First-principles data

Formula  System  Functional  Remark  Thermochemical onset at 0 K [eV]
gas-phase ion-pair formation e⁻ + In(hfac) → In⁺ + hfac⁻ + e⁻  hfac: hexafluoroacetylacetonato  B2GP-PLYP-D3(BJ)//ωB97X-D3(BJ)  not checked against measurements  6.06
the gas-phase dissociative ionization e⁻ + Ga(SiH3)2 → Ga(SiH3) + SiH3⁺ + 2 e⁻  -  ωB97M-V//ωB97X-D3(BJ)  not checked against measurements  9.41
gas-phase DEA reaction TaCl$_{3}$Br$_{2}$ + e⁻ → TaCl$_{3}$Br⁻ + Br  -  ωB97M-V//ωB97X-D3(BJ)  not checked against measurements; far from the other functionals; a ground state's spin is unsure  0.71
Br⁻ production by DEA to gas-phase WOBr$_{2}$ with WOBr as the neutral fragment  -  B2GP-PLYP-D3(BJ)//ωB97X-D3(BJ)  not checked against measurements; a ground state's spin is unsure  0.93
gas-phase ion-pair formation e⁻ + GaCl2(dmp) → GaCl(dmp)⁺ + Cl⁻ + e⁻  dmp: 3-dimethylaminopropyl  ωB97M-V//ωB97X-D3(BJ)  not checked against measurements  6.64
gas-phase dissociative ionization e⁻ + InMe2Br → InMe2⁺ + Br + 2 e⁻  -  B2GP-PLYP-D3(BJ)//ωB97X-D3(BJ)  not checked against measurements  9.60
the gas-phase dissociative electron attachment e⁻ + Ru(Me-amd)2(CO) → Ru(Me-amd)2⁻ + CO  Me-amd: N,N'-dimethylacetamidinato  r²SCAN-D4//ωB97X-D3(BJ)  not checked against measurements; the double hybrid and the other functionals disagree  1.80
ion-pair production in the gas phase (e + SnCl$_{3}$Br → SnCl$_{3}$⁺ + Br⁻ + e)  -  B2GP-PLYP-D3(BJ)//ωB97X-D3(BJ)  not checked against measurements  8.45
the gas-phase dissociative electron attachment e⁻ + RuH2(PF3)4 → RuH2(PF3)3⁻ + PF3  -  B2GP-PLYP-D3(BJ)//ωB97X-D3(BJ)  not checked against measurements  -0.34
gas-phase DEA reaction GaCl$_{2}$(OSiH$_{3}$) + e⁻ → GaCl(OSiH$_{3}$)⁻ + Cl  -  B2GP-PLYP-D3(BJ)//ωB97X-D3(BJ)  not checked against measurements  1.23
gas-phase ion-pair formation e⁻ + AlCl2(OEt) → AlCl(OEt)⁺ + Cl⁻ + e⁻  -  CCSD(T)//ωB97X-D3(BJ)  not checked against measurements  8.74
e + TaF$_{5}$(AsH$_{3}$) → AsH$_{3}$ + TaF$_{5}$+ + 2e (dissociative ionization, gas phase)  -  ωB97M-V//ωB97X-D3(BJ)  not checked against measurements  13.80
gas-phase ion-pair formation e⁻ + Si(nPr)(OMe)3 → Si(nPr)(OMe)2⁺ + OCH3⁻ + e⁻  -  ωB97M-V//ωB97X-D3(BJ)  not checked against measurements  9.43
gas-phase dissociative ionization e⁻ + MoPhF5 → MoF5⁺ + Ph + 2 e⁻  -  r²SCAN-D4//ωB97X-D3(BJ)  not checked against measurements  11.33
gas-phase DEA reaction Si$_{2}$HCl$_{5}$ + e⁻ → SiHCl$_{2}$SiCl$_{2}$⁻ + Cl  parent molecule: pentachlorodisilane  PBE0-D3(BJ)//ωB97X-D3(BJ)  not checked against measurements  1.62
gas-phase reaction e + CHClI$_{2}$ → CHClI + I⁺ + 2e  -  PBE0-D3(BJ)//ωB97X-D3(BJ)  -  12.19